- scission of the Si-N bond of Si(NH<sub>2</sub>)<sub>3</sub>-NHSiH<sub>3</sub> (a Si3N4 model cluster) by H<sub>2</sub>PO<sub>4</sub>⁻ in aqueous solution, associative pathway, 3 additional explicit waters, etchant concentration 1 mol/L: r2SCAN-D4/SMD//B3LYP-D4 (remark: this method missed its lab check; probably overstates the barrier, as another protonated group would leave first; ωB97M-V's Si-N barriers are far below those from measured etch rates) Gibbs energy barrier at 25 °C (largest rise from the reactants or any minimum reached first, even off the path) 46.8 kJ/mol, log10 of the Eyring rate per bond in s⁻¹ (25 °C, 1 mol/L of etchant) 4.6
- hydrolytic Si–Si cleavage by solvent water at a Si(OH)F-Si edge position of the H-passivated Si10 cage mimicking Si(100), competing associative path, not the lowest found, 3 extra explicit waters, pure water: PBE0-D3(BJ)/SMD//B3LYP-D4 (remark: this method missed its lab check) Gibbs energy barrier at 25 °C (largest rise from the reactants or any minimum reached first) 72.8 kJ/mol
- aqueous-phase Ge–H bond breaking by F⁻ attack on a Ge(GeH<sub>3</sub>)(OH)<sub>2</sub>–H cluster representing germanium, associative pathway, 3 additional explicit waters, etchant concentration 1 mol/L: ωB97M-V/SMD//B3LYP-D4 (remark: this method missed its lab check; ωB97M-V's barriers for Ge and SiGe are far above those from measured etch rates) Gibbs energy barrier at 25 °C (largest rise from the reactants or any minimum reached first) 146.3 kJ/mol, log10 of the Eyring rate per bond in s⁻¹ (25 °C, 1 mol/L of etchant) -12.8, log10 of the second-order Eyring rate constant per bond in L mol⁻¹ s⁻¹ (25 °C, dilute limit) -12.8
- the aqueous oxidation of the Ge-Si bond of Ge(SiH3)(OH)2-SiH3 (a cluster model of SiGe) by peracetic acid with HF, 3 further explicit waters, etchant at 1 mol/L, its parts already together, an alternative to the lowest path found, multistep oxidation: ωB97M-V/C-PCM//B3LYP-D4 (remark: this method missed its lab check; ωB97M-V's barriers for Ge and SiGe are far above those from measured etch rates) Gibbs energy barrier at 25 °C (largest rise from the reactants or any minimum reached first) 83.6 kJ/mol
- H<sub>3</sub>PO<sub>4</sub>-mediated Ge–Si bond hydrolysis in GeH<sub>2</sub>(SiH<sub>3</sub>)–SiH<sub>3</sub> (SiGe cluster model) in water, 3 more waters included explicitly, 1 mol dm⁻³ etchant, proceeds directly with no adduct: LC-ωPBE-D3(BJ)/SMD//B3LYP-D4 (remark: this method missed its lab check; ωB97M-V's barriers for Ge and SiGe are far above those from measured etch rates) Gibbs energy barrier at 25 °C (largest rise from the reactants or any minimum reached first) 210.8 kJ/mol, log10 of the Eyring rate per bond in s⁻¹ (25 °C, 1 mol/L of etchant) -24.1
- wet-etch step in which aqueous OH⁻ cleaves the Ge-H bond of the Ge cluster model GeH(GeH<sub>3</sub>)(OH)-H, 3 added explicit waters, c(etchant) = 1 mol/L, associative path instead of the lowest path located: LC-ωPBE-D3(BJ)/SMD//B3LYP-D4 (remark: this method missed its lab check; ωB97M-V's barriers for Ge and SiGe are far above those from measured etch rates) Gibbs energy barrier at 25 °C (largest rise from the reactants or any minimum reached first) 120.1 kJ/mol
- Si-Ge bond breaking by F⁻(aq) in SiGe modeled as a SiHF<sub>2</sub>-GeH<sub>3</sub> cluster, 3 added explicit waters, c(etchant) = 1 mol/L, associative path instead of the lowest path located: r2SCAN-D4/SMD//B3LYP-D4 (remark: this method missed its lab check; rough, as a constrained structure stands in for a saddle; ωB97M-V's barriers for Ge and SiGe are far above those from measured etch rates) Gibbs energy barrier at 25 °C (largest rise from the reactants or any minimum reached first) 43.2 kJ/mol
- oxidative attack of H<sub>2</sub>O<sub>2</sub> on the Si–Si bond of SiH(SiH<sub>3</sub>)(OH)–SiH<sub>3</sub> (a cluster representing silicon) in water, 3 additional explicit water molecules, 1 M etchant, stepwise oxidation, alternative to the lowest pathway found: ωB97M-V/SMD//B3LYP-D4 (remark: this method missed its lab check) Gibbs energy barrier at 25 °C (largest rise from the reactants or any minimum reached first) 112.0 kJ/mol
- SiF<sub>3</sub>–CH<sub>3</sub> + HF (aqueous Si–C cleavage, low-k organosilicate cluster model), associative pathway, 4 additional explicit waters, etchant concentration 1 mol/L: ωB97M-V/C-PCM//B3LYP-D4 (remark: this method missed its lab check) Gibbs energy barrier at 25 °C (largest rise from the reactants or any minimum reached first) 150.5 kJ/mol, log10 of the Eyring rate per bond in s⁻¹ (25 °C, 1 mol/L of etchant) -13.6
- aqueous cleavage of the Si-O bond of Si(OH)2(O⁻)-OSiH3 (a cluster model of SiO2 in an alkali) by acid hydrolysis with H3O⁺, associative pathway, 3 additional explicit waters, etchant concentration 1 mol/L: LC-ωPBE-D3(BJ)/SMD//B3LYP-D4 (remark: this method missed its lab check) Gibbs energy barrier at 25 °C (largest rise from the reactants or any minimum reached first) 70.9 kJ/mol, log10 of the Eyring rate per bond in s⁻¹ (25 °C, 1 mol/L of etchant) 0.4
- Mo–O bond cleavage in MoO<sub>2</sub>(OH)-OMoO<sub>2</sub>OH (a cluster model of MoO<sub>3</sub>) by H<sub>2</sub>SO<sub>4</sub> in aqueous solution, 3 additional explicit water molecules, 1 M preassociated etchant, incoming ligand binds to the metal first: ωB97M-V/SMD//B3LYP-D4 (remark: this method missed its lab check; rough, as its top isn't a saddle; the metal has fewer neighbors than in many solids, so may react far more easily than its film; the metal may hold too few waters; ωB97M-V's barriers on metals are below measured ones; forms with a further bridge, which can be much lower, were left out) Gibbs energy barrier at 25 °C (largest rise from the reactants or any minimum reached first) 50.1 kJ/mol, log10 of the Eyring rate per bond in s⁻¹ (25 °C, 1 mol/L of preassociated etchant) 4.0
- silicon nitride wet-etch step in which water, aided by H<sub>3</sub>PO<sub>4</sub>, cleaves the Si-N bond of the model cluster SiF<sub>3</sub>-N(SiH<sub>3</sub>)<sub>2</sub> in aqueous solution, 3 added explicit waters, c(etchant) = 1 mol/L, associative path instead of the lowest path located: r2SCAN-D4/SMD//B3LYP-D4 (remark: this method missed its lab check; ωB97M-V's Si-N barriers are far below those from measured etch rates) Gibbs energy barrier at 25 °C (largest rise from the reactants or any minimum reached first) 41.0 kJ/mol
- cleavage of the Si–N bond of Si(OH)<sub>2</sub>-NH in cyclic Si(OH)<sub>2</sub>NH(SiH<sub>2</sub>NH)<sub>3</sub>, a cluster model for silicon nitride, by aqueous HF<sub>2</sub>⁻, 3 added explicit waters, c(etchant) = 1 mol/L, associative path instead of the lowest path located: PBE0-D3(BJ)/SMD//B3LYP-D4 (remark: this method missed its lab check; ωB97M-V's Si-N barriers are far below those from measured etch rates) Gibbs energy barrier at 25 °C (largest rise from the reactants or any minimum reached first) 65.7 kJ/mol
- breaking of the Si-O bond in a cluster model of SiO<sub>2</sub>, Si(OSiH<sub>3</sub>)F<sub>2</sub>-OSiH<sub>3</sub>, on reaction with HF<sub>2</sub>⁻ in the aqueous phase, 3 added explicit waters, c(etchant) = 1 mol/L, associative path instead of the lowest path located: ωB97M-V/C-PCM//B3LYP-D4 (remark: this method missed its lab check) Gibbs energy barrier at 25 °C (largest rise from the reactants or any minimum reached first) 33.0 kJ/mol
- silicon nitride wet-etch step in which water, aided by H<sub>3</sub>PO<sub>4</sub>, cleaves the Si-N bond of the model cluster SiF<sub>3</sub>-NH<sub>2</sub> in aqueous solution, associative pathway, 3 additional explicit waters, etchant concentration 1 mol/L: PBE0-D3(BJ)/SMD//B3LYP-D4 (remark: this method missed its lab check; ωB97M-V's Si-N barriers are far below those from measured etch rates) Gibbs energy barrier at 25 °C (largest rise from the reactants or any minimum reached first, even off the path) 62.2 kJ/mol, log10 of the Eyring rate per bond in s⁻¹ (25 °C, 1 mol/L of etchant) 1.9
- H<sub>3</sub>O⁺-mediated Si–O bond hydrolysis in Si(OSiH<sub>3</sub>)<sub>3</sub>–OH (SiO<sub>2</sub> cluster model) in aqueous solution, associative pathway, 3 additional explicit waters, etchant concentration 1 mol/L: PBE0-D3(BJ)/SMD//B3LYP-D4 (remark: this method missed its lab check; probably too high, as the hydronium must stay beside the bond) Gibbs energy barrier at 25 °C (largest rise from the reactants or any minimum reached first) 81.4 kJ/mol, log10 of the Eyring rate per bond in s⁻¹ (25 °C, 1 mol/L of etchant) -1.5
- Si-O bond breaking by F⁻ (aqueous, SiO_xN_y cluster model Si(NH<sub>2</sub>)<sub>2</sub>(OH)-OSiH<sub>3</sub>), associative pathway, 3 additional explicit waters, etchant concentration 1 mol/L: LC-ωPBE-D3(BJ)/SMD//B3LYP-D4 (remark: this method missed its lab check) Gibbs energy barrier at 25 °C (largest rise from the reactants or any minimum reached first) 76.9 kJ/mol, log10 of the Eyring rate per bond in s⁻¹ (25 °C, 1 mol/L of etchant) -0.7
- H<sub>3</sub>O⁺-mediated Y–O bond hydrolysis in Y(OH)<sub>2</sub>(H<sub>2</sub>O)–OY(OH)<sub>2</sub>(H<sub>2</sub>O) (Y<sub>2</sub>O<sub>3</sub> cluster model) in aqueous solution, with 3 extra water molecules treated explicitly, 1 mol L⁻¹ etchant, via hydrolysis: ωB97M-V/SMD//B3LYP-D4 (remark: this method missed its lab check; the metal has fewer neighbors than in many solids, so may react far more easily than its film; the metal may hold too few waters; ωB97M-V's barriers on metals are below measured ones; forms with a further bridge, which can be much lower, were left out) Gibbs energy barrier at 25 °C (largest rise from the reactants or any minimum reached first) 54.8 kJ/mol, log10 of the Eyring rate per bond in s⁻¹ (25 °C, 1 mol/L of etchant) 3.2
- Ge-Ge bond cleavage by aqueous HF in the Ge(SiH<sub>3</sub>)<sub>2</sub>(OH)-GeH<sub>3</sub> cluster model of SiGe, plus 3 explicit H2O, etchant conc. 1 M, proceeding directly with no adduct on a path other than the lowest found: ωB97M-V/C-PCM//B3LYP-D4 (remark: this method missed its lab check; ωB97M-V's barriers for Ge and SiGe are far above those from measured etch rates) Gibbs energy barrier at 25 °C (largest rise from the reactants or any minimum reached first) 151.2 kJ/mol
- the aqueous cleavage of the Si-O bond of Si(OSiH3)2(NH2)-OSiH3 (a cluster model of silicon oxynitride) by HF with H3O⁺, 3 further explicit waters, etchant at 1 mol/L, its parts already together, associative path: ωB97M-V/SMD//B3LYP-D4 (remark: this method missed its lab check; probably overstates the barrier, as another protonated group would leave first) Gibbs energy barrier at 25 °C (largest rise from the reactants or any minimum reached first) 38.9 kJ/mol, log10 of the Eyring rate per bond in s⁻¹ (25 °C, 1 mol/L of preassociated etchant) 6.0
- aqueous-phase scission of the Si-O linkage by HF<sub>2</sub>⁻ in the Si(CH<sub>3</sub>)(OH)<sub>2</sub>-OH cluster representing an organosilicate low-κ dielectric, 3 added explicit waters, c(etchant) = 1 mol/L, associative path instead of the lowest path located: LC-ωPBE-D3(BJ)/SMD//B3LYP-D4 (remark: this method missed its lab check) Gibbs energy barrier at 25 °C (largest rise from the reactants or any minimum reached first) 71.7 kJ/mol
- breaking of the silicon–silicon bond in Si(SiH<sub>3</sub>)(OH)<sub>2</sub>-SiH<sub>3</sub> (a molecular model of silicon) by the F⁻ anion with the NH<sub>4</sub>⁺ cation in water, 3 more waters included explicitly, 1 mol dm⁻³ etchant with its components already associated, proceeds associatively: ωB97M-V/C-PCM//B3LYP-D4 (remark: this method missed its lab check) Gibbs energy barrier at 25 °C (largest rise from the reactants or any minimum reached first) 37.9 kJ/mol, log10 of the Eyring rate per bond in s⁻¹ (25 °C, 1 mol/L of preassociated etchant) 6.2
- cleavage of the Si–O bond by the oxygen atom of NH<sub>2</sub>OH in a Si(OSiH<sub>3</sub>)(OH)<sub>2</sub>-OSiH<sub>3</sub> cluster representing SiO<sub>2</sub> in water, associative pathway, 3 additional explicit waters, etchant concentration 1 mol/L: PBE0-D3(BJ)/SMD//B3LYP-D4 (remark: this method missed its lab check) Gibbs energy barrier at 25 °C (largest rise from the reactants or any minimum reached first) 88.1 kJ/mol, log10 of the Eyring rate per bond in s⁻¹ (25 °C, 1 mol/L of etchant) -2.6
- Si-F hydrolysis (aq., HF-assisted, Si(SiH<sub>3</sub>)<sub>3</sub>-F cluster for post-halogen-etch Si), plus 3 explicit H2O, etchant conc. 1 M, proceeding directly with no adduct on a path other than the lowest found: DLPNO-CCSD(T)/CBS//B3LYP-D4 plus ωB97M-V/SMD solvation (remark: this method missed its lab check) Gibbs energy barrier at 25 °C (largest rise from the reactants or any minimum reached first) 98.2 kJ/mol